| compound | space group | system | theory | remark | result |
|---|---|---|---|---|---|
| OH-terminated α-cristobalite SiO₂(101), 4.9 single SiOH/nm² | - | reaction O-HfCl3* + AcOH → O-HfCl2(OAc)* + HCl (co-reactant's ligand exchange; following O-H* + HfCl4 → O-HfCl3* + HCl; the grafted Hf is bonded to one O and one OH of the surface), surface cell area 1.63 nm² | RPBE//r2SCAN+rVV10 | not checked against measurements | energy of adsorption before reaction, with negative values for bound states -0.41 eV; E_rxn (separated products vs. separated reactants) -0.04 eV |
| a-InGaZnO (In:Ga:Zn = 3:2:1) | - | O atom (bonded to 2 In and 2 Ga; 2.54 Å from the defect) at an O vacancy (charge 0; the missing O was bonded to 3 In and 1 Ga; nearest metals In at 1.9 Å, In at 2.1 Å, In at 2.4 Å, Ga at 2.4 Å and Ga at 3.7 Å) | DFT (r2SCAN) | such values missed their lab check; a learned potential made the glass; it may ionize in a larger cell | ¹⁷O QCC (C_Q) -3.38 MHz; electric field gradient asymmetry parameter 0.85 |
| (Ca, W)-codoped t-HfO₂ (P42/nmc) with dopants on 3.12% and 3.12% of cation sites, respectively | - | fully relaxed Hf₃₀CaWO₆₄ supercell, one special quasi-random structure | r2SCAN+rVV10 | the tetragonal cell is distorted, and is tetragonal only on average | density (ρ) 10.331 g/cm³; effective IR-active phonon frequency 175 cm⁻¹ |
| a single Zn adatom at an A step (with a square microfacet) of Hf(0001) | - | - | RPBE | the slab's magnetism may be an artefact | adatom energy at the step bottom relative to the terrace -0.334 eV |
| Sr,Ta-codoped polar orthorhombic HfO₂ (Pca2₁) with 3.12% Sr and 6.25% Ta on the cation sites | - | fully relaxed Hf₂₉Ta₂SrO₆₄ supercell, one special quasi-random structure | DFT (r2SCAN) | not checked against measurements | lattice constant a 5.258 angstrom; b 5.039 angstrom; c lattice parameter 5.071 angstrom |
| reaction RhCp(CO)2* → Rh(CO)2* + (Cp)* on Rh(100) | - | - | harmonic transition-state theory on r2SCAN+rVV10//rev-vdW-DF2 | the same calculation in rev-vdW-DF2 missed its lab check on barriers; an adsorbate's ring lies on the surface, and has nearly left its metal | base-10 logarithm of the forward reaction rate constant in s⁻¹ at 200 °C 9.7; base-10 logarithm of the forward reaction rate constant in s⁻¹ at 300 °C 10.3; base-10 logarithm of the forward reaction rate constant in s⁻¹ at 400 °C 10.8 |
| HfSiO4 | I41/amd | interstitial Pd | r2SCAN with HSE06 band edges | a lower state may be missing; less sure for a partly filled d or f shell; the carriers may be the host's own; a charge may not be stable; the host's gap may be too narrow | (4-/2-) CTL above the VBM 6.74 eV; (4-/2-) CTL below the CBM 0.50 eV |
| aqueous Si-N scission of Si(NHSiH₃)(NH₂)₂-NHSiH₃ (SiN cluster model) by 2 HF | - | microsolvated by 3 additional H2O, c(preassociated etchant) = 1 mol/L, associative path | ωB97M-V/C-PCM//B3LYP-D4 | this method missed its lab check; the change with temperature is unreliable; probably overstates the barrier, as another protonated group would leave first; ωB97M-V's Si-N barriers are far below those from measured etch rates | base-10 logarithm of the per-bond Eyring rate in s⁻¹ at 80 °C and a pre-associated etchant concentration of 1 mol L⁻¹ 6.2 |